DFT-PBE run on rock-salt titanium nitride [Fm-3m, No. 225] finished: near-Fermi-level density of states (DOS, window half-width ≈ 0.4 eV) = 0.402 states/eV per atom
DFT-PBEsol run on CoPdSi [P-62m, No. 189], As_Si defect (next to 6 Co and 3 Pd), 1/9 substitution finished: near-Fermi-level density of states (DOS, window half-width ≈ 0.4 eV) = 0.802 states/eV per atom, spin polarization near the Fermi level = -28.78 %, largest local magnetic moment (spin contribution) = 0.602 Bohr magnetons
DFT-PBE run on CoH6VZr2 [Amm2, No. 38] finished: near-Fermi-level density of states (DOS, window half-width ≈ 0.4 eV) = 0.443 states/eV per atom, spin polarization near the Fermi level = -9.46 %, largest local magnetic moment (spin contribution) = 0.642 Bohr magnetons
BLYP run on Ni4GeSi [Pmn21] finished: near-Fermi-level density of states (DOS, window half-width ≈ 0.4 eV) = 0.433 states/eV per atom
DFT-PBEsol run on rutile-type iridium oxide finished: near-Fermi-level density of states (DOS, window half-width ≈ 0.4 eV) = 0.492 states/eV per atom
DFT-PBEsol run on Ti2Mo2C3 [R3m], neutral C vacancy (site 2 of 3), 28-atom cell finished: near-Fermi-level density of states (DOS, window half-width ≈ 0.4 eV) = 0.567 states/eV per atom
DFT-PBE run on AgPb [Pm-3m, No. 221] finished: near-Fermi-level density of states (DOS, window half-width ≈ 0.4 eV) = 0.352 states/eV per atom, ΔH_mix from the Im-3m end members Pb and Ag = 59.78 meV per atom
DFT-PBE run on Hf3N4Zr [C2/m, No. 12] finished: near-Fermi-level density of states (DOS, window half-width ≈ 0.4 eV) = 0.301 states/eV per atom
DFT (LDA) run on MoSi [P2_13, No. 198] (remark: doubtful: the average over energy may be far from the value at the Fermi level itself, and can even change the other way) finished: near-Fermi-level density of states (DOS, window half-width ≈ 0.4 eV) = 0.652 states/eV per atom
rVV10 run on NbWSe3Te [P3m1] (remark: doubtful) finished: near-Fermi-level density of states (DOS, window half-width ≈ 0.4 eV) = 0.469 states/eV per atom
r2SCAN+SOC run on HfSi2Ti [Pmn2_1, No. 31] finished: near-Fermi-level density of states (DOS, window half-width ≈ 0.4 eV) = 0.315 states/eV per atom
DFT-PBEsol run on BCoFe [Fmmm, No. 69] finished: near-Fermi-level density of states (DOS, window half-width ≈ 0.4 eV) = 0.879 states/eV per atom, spin polarization near the Fermi level = -25.84 %, largest local magnetic moment (spin contribution) = 1.742 Bohr magnetons
PBEsol+D3(BJ) run on C3Si5 [Pm, No. 6] finished: near-Fermi-level density of states (DOS, window half-width ≈ 0.4 eV) = 0.145 states/eV per atom
DFT-PBE run on Ni8Ag2Cu2Sn3Sb [I4/mmm] finished: near-Fermi-level density of states (DOS, window half-width ≈ 0.4 eV) = 0.541 states/eV per atom
DFT (r2SCAN) run on MoNTa [P4/nmm, No. 129] finished: near-Fermi-level density of states (DOS, window half-width ≈ 0.4 eV) = 0.266 states/eV per atom
r2SCAN+D3(BJ) run on NbS4Sn [P-3m1, No. 164], Ga_Sn defect, 1/4 substitution finished: near-Fermi-level density of states (DOS, window half-width ≈ 0.4 eV) = 0.438 states/eV per atom
r2SCAN+rVV10 run on lanthanum hexaboride [Pm-3m, No. 221], B_i× defect, calculated in a cell of 28 atoms finished: near-Fermi-level density of states (DOS, window half-width ≈ 0.4 eV) = 0.128 states/eV per atom
DFT-PBE run on TiNbAl6 [Cmmm] finished: near-Fermi-level density of states (DOS, window half-width ≈ 0.4 eV) = 0.323 states/eV per atom
r2SCAN+D3(BJ) run on Ag3Zn [P6_3/mmc, No. 194] (remark: doubtful) finished: near-Fermi-level density of states (DOS, window half-width ≈ 0.4 eV) = 0.337 states/eV per atom
DFT (LDA) run on CHf5N4 [R-3m, No. 166], V_N× defect (site 1 of 2), calculated in a cell of 30 atoms finished: near-Fermi-level density of states (DOS, window half-width ≈ 0.4 eV) = 0.267 states/eV per atom
DFT-PBE run on manganese diboride [P6/mmm, No. 191], Hf_Mn defect, 1/8 substitution finished: near-Fermi-level density of states (DOS, window half-width ≈ 0.4 eV) = 0.332 states/eV per atom, spin polarization near the Fermi level = -5.22 %, total magnetization of the cell = 2.853 Bohr magnetons, largest local magnetic moment (spin contribution) = 2.292 Bohr magnetons
r2SCAN+rVV10 run on Cd3S2Se [I4/mmm, No. 139], As_S defect, 25% As-doped finished: near-Fermi-level density of states (DOS, window half-width ≈ 0.4 eV) = 0.292 states/eV per atom
DFT (LDA) run on CoFeSi [P-3m1, No. 164], Ga_Fe defect (site 2 of 2), doped with 25% gallium, biaxially strained by -1.2% in the ordered crystal's own (0001) plane finished: near-Fermi-level density of states (DOS, window half-width ≈ 0.4 eV) = 0.678 states/eV per atom, spin polarization near the Fermi level = -0.53 %, total magnetization of the cell = 6.981 Bohr magnetons, largest local magnetic moment (spin contribution) = 2.868 Bohr magnetons
SCAN run on HfSi4Ti [Amm2, No. 38], Ga_Si defect (site 3 of 4), 25% Ga-doped finished: near-Fermi-level density of states (DOS, window half-width ≈ 0.4 eV) = 0.277 states/eV per atom